{"compound": "α-Al₂O₃ (0001) (hydroxylated, bridging OH: 15.3 nm⁻²)", "system": "Ge atom (bonded to 4 F, and to O of the surface) of intact adsorbed GeF4, adsorbate coverage of 0.73 per nm²", "method": "r2SCAN+rVV10", "shortest Ge–F bond length [Å]": 1.74, "maximum bond distance r_max(Ge–F) [Å]": 1.79, "r(Ge_ads–O_surf) [Å]": 1.83, "height above the topmost non-hydrogen atom of the adsorbate-free surface [Å]": 2.0}